A Ga atom (bonded to 4 O at 1.81 to 1.90 Å) (the lower in coupling of 2 such) in low-density amorphous InGaZnO4 (5.24 g/cm³) (defect-free, quenched sample 4) was studied in r²SCAN (remark: such values missed their lab check; a learned potential made the glass), where its quadrupole coupling C_Q of ⁷¹Ga equals 18.2 MHz and its field-gradient asymmetry η equals 0.55. A Ga atom (bonded to 5 O at 1.90 to 2.01 Å) (the lower in coupling of 2 such) in amorphous form of Ga2O3 (defect-free, quenched sample 4) was studied in LAK on r²SCAN geometries (remark: such values missed their lab check; a learned potential made the glass), where its quadrupole coupling C_Q of ⁷¹Ga equals 10.8 MHz.